Simulation summary

crystal, space group, theory, calculated lowest direct band-gap energy E_dir [eV]
TlLaK2I6, "R3, rhombohedral", HISS, 4.330